Crystal; Case; Functional; Remark; Result
a-HfO2 (6.7 OH/nm²); "tricarbonyl(trimethylenemethane)ruthenium adsorbed on a full inhibitor layer of aniline (bound by aniline + OH* → C6H6N* + H2O; 4.2 per nm²), 1.19 nm² cell, gas at 10 Pa"; transition-state theory on ωB97M-V//r2SCAN+rVV10; "not checked against measurements; one patch of a glass that a learned potential made; with estimated vibrations"; log10(equilibrium coverage) of the molecularly adsorbed species at 250 °C, as a fraction of sites and with reactions neglected -9.4
amorphous Si3N4 with surface densities of 4.3 NH2 and 4.3 NH per nm²; pyrrole adsorbed, 1.16 nm² cell, gas at 10 Pa; transition-state theory on ωB97M-V//r2SCAN+rVV10; "not checked against measurements; one patch of a glass that a learned potential made; the slab has a lower form"; log10(equilibrium coverage) of the molecularly adsorbed species at 250 °C, as a fraction of sites and with reactions neglected -5.0
a-SiO2 (4.1 OH/nm²); "MoO2Cl2 adsorbed on a full inhibitor layer of trimethoxy(phenyl)silane (bound by SiPh(OMe)3 + H* → SiC8H11O2* + CH4O; 2.1 per nm²), less one molecule per cell,, 1.45 nm² cell, gas at 10 Pa"; transition-state theory on optB88-vdW//r2SCAN+rVV10; "not checked against measurements; one patch of a glass that a learned potential made; the reference layer relaxed to a lower form; the slab has a lower form; with estimated vibrations"; log10(equilibrium coverage) of the molecularly adsorbed species at 400 °C, as a fraction of sites and with reactions neglected -5.7
silicon (100) surface, 2×1 dimer reconstruction, with one hydrogen atom on each dimer atom; tetrakis(dimethylamido)molybdenum adsorbed, 1.18 nm² cell, gas at 10 Pa; transition-state theory on optB88-vdW//r2SCAN+rVV10; "not checked against measurements; an electron probably moves on adsorption"; log10(equilibrium coverage) of the molecularly adsorbed species at 250 °C, as a fraction of sites and with reactions neglected -6.3
bare W(110); "tricarbonyl(trimethylenemethane)ruthenium adsorbed on a full inhibitor layer of acetic acid (bound by AcOH → C2H3O2* + ½ H2; 7.4 per nm²), less one molecule per cell,, 1.48 nm² cell, gas at 10 Pa"; transition-state theory on rev-vdW-DF2//r2SCAN+rVV10; "not checked against measurements; with estimated vibrations"; log10(equilibrium coverage) of the molecularly adsorbed species at 250 °C, as a fraction of sites and with reactions neglected -12.0
Ru(0001) with 1 ML of H in fcc hollow sites; MoO2Cl2 adsorbed, 1.01 nm² cell, gas at 10 Pa; transition-state theory on r2SCAN+rVV10; "not checked against measurements; another reaction may be faster"; log10(equilibrium coverage) of the molecularly adsorbed species at 250 °C, as a fraction of sites and with reactions neglected -8.4
a-Al2O3 (7.2 OH/nm²); "MoCl5 adsorbed on a full inhibitor layer of iodoethane (bound by EtI + H* → C2H5* + HI; 4.5 per nm²), less one molecule per cell,, 1.11 nm² cell, gas at 10 Pa"; transition-state theory on r2SCAN+rVV10; "not checked against measurements; a better pose may have been missed; one patch of a glass that a learned potential made; the slab has a lower form; with estimated vibrations"; log10(equilibrium coverage) of the molecularly adsorbed species at 400 °C, as a fraction of sites and with reactions neglected -8.1
bare Cu(111); "tetrakis(tert-butoxo)hafnium adsorbed on a full inhibitor layer of ethanol (bound by EtOH → C2H5O* + ½ H2; 4.7 per nm²), 1.48 nm² cell, gas at 10 Pa"; transition-state theory on r2SCAN+rVV10; "not checked against measurements; the inhibitors move aside, over an unknown barrier; with estimated vibrations"; log10(equilibrium coverage) of the molecularly adsorbed species at 250 °C, as a fraction of sites and with reactions neglected -9.0